Calculated properties

2×1 reconstruction of the clean Si(001) surface, reaction As4(g) → As4* (adsorption of a growth species), 2.36 nm² cell by RPBE//r2SCAN+rVV10 (remark: not checked against measurements) -> adsorption energy (negative values indicate binding) -0.39 eV
one HCl molecule on free-standing graphene with a six-atom hole (one ring) whose 6 rim atoms each carry one H by rev-vdW-DF2 on r2SCAN+rVV10 geometries (remark: r2SCAN+rVV10 missed its lab check on the few such cases measured) -> physisorption energy (negative if bound) -0.231 eV
AlMe3 adsorbed on AlN(10-10), with one OH on each top Al and one H on each top N, coverage 1.08 per nm², intact by HSE06-D3//r2SCAN+rVV10 (remark: not checked against measurements; the surface is metastable, as it has a lower form) -> binding energy relative to ½ Al2Me6(g) (negative = more stable than the free dimer) -0.97 eV
GaN(0001) with adsorbed H, reaction GaCH3(g) → GaCH3* (adsorption of a growth species), H on three top atoms in four, 1.05 nm² cell by rev-vdW-DF2//r2SCAN+rVV10 (remark: not checked against measurements) -> adsorption energy (negative values indicate binding) -2.09 eV
single H2S molecule on a pristine freestanding hexagonal SiO2 bilayer by rev-vdW-DF2 on r2SCAN+rVV10 geometries (remark: r2SCAN+rVV10 missed its lab check on the few such cases measured) -> physisorption energy (negative if bound) -0.150 eV, energy at the in-pore minimum relative to the free gas 0.394 eV
AlCl3 adsorbed on chlorinated monoclinic HfO2(-111), with 2.3 terminal Cl and 6.9 bridging Cl per nm², coverage 0.76 per nm², intact by RPBE-D3//r2SCAN+rVV10 (remark: not checked against measurements) -> E_ads (vs. ½ Al2Cl6) -0.28 eV